Nb2SeS3 in R-3m; r2SCAN+rVV10; shear modulus 24.8 GPa; Young's modulus 62.9 GPa; Poisson ratio 0.27; density 4.83 g/cm³; hydrostatic bulk modulus 37.3 GPa; universal anisotropy index 7.1
Cr2AlB6 in P6/mmm; r2SCAN; shear modulus 186 GPa; Young's modulus 441 GPa; Poisson ratio 0.19; density 4.58 g/cm³; hydrostatic bulk modulus 230 GPa; universal anisotropy index 0.44
CuMgRh₂Sc₄ in R3̄m, No. 166; r2SCAN; shear modulus 28.5 GPa; Young's modulus 78.3 GPa; Poisson ratio 0.37; density 5.51 g/cm³; hydrostatic bulk modulus 104 GPa; universal anisotropy index 0.23
A15 Nb₃Te; r2SCAN; shear modulus 92.1 GPa; Young's modulus 235 GPa; Poisson ratio 0.28; density 9.22 g/cm³; hydrostatic bulk modulus 176 GPa; universal anisotropy index 0.09
Au₅Ca₂Si₂ in P4/mmm, No. 123; r2SCAN; shear modulus 10.9 GPa; Young's modulus 31.5 GPa; Poisson ratio 0.44; density 10.7 g/cm³; hydrostatic bulk modulus 90.5 GPa; universal anisotropy index 3.7
Mg₂O₈P₂Sr in P3̄, No. 147; r2SCAN; shear modulus 29.0 GPa; Young's modulus 77.7 GPa; Poisson ratio 0.34; density 2.91 g/cm³; hydrostatic bulk modulus 81.4 GPa; universal anisotropy index 0.27
ZrNiP in P-6m2; r2SCAN; shear modulus 103 GPa; Young's modulus 260 GPa; Poisson ratio 0.26; density 6.80 g/cm³; hydrostatic bulk modulus 180 GPa; universal anisotropy index 0.12
V₄W in R3̄m, No. 166; r2SCAN; shear modulus 57.7 GPa; Young's modulus 157 GPa; Poisson ratio 0.36; density 9.32 g/cm³; hydrostatic bulk modulus 184 GPa; universal anisotropy index 0.53
AlGe in P-1; r2SCAN; shear modulus 44.0 GPa; Young's modulus 107 GPa; Poisson ratio 0.22; density 3.91 g/cm³; hydrostatic bulk modulus 59.3 GPa; universal anisotropy index 0.84
CuS₄V₂ in F4̄3m, No. 216; r2SCAN; shear modulus 42.1 GPa; Young's modulus 111 GPa; Poisson ratio 0.32; density 4.09 g/cm³; hydrostatic bulk modulus 102 GPa; universal anisotropy index 0.24; vs lab value: CuS4V2 (spinel, Fd-3m): density 4.12 g/cm³ (X-ray density)
InIr₃Sc₂ in P3̄m1, No. 164; r2SCAN; shear modulus 92.9 GPa; Young's modulus 239 GPa; Poisson ratio 0.29; density 13.1 g/cm³; hydrostatic bulk modulus 189 GPa; universal anisotropy index 0.17
ordered Sn₀.₅Ge₀.₅O₂ in I4₁md, No. 109; r2SCAN; shear modulus 107 GPa; Young's modulus 277 GPa; Poisson ratio 0.29; density 6.60 g/cm³; hydrostatic bulk modulus 211 GPa; universal anisotropy index 2.0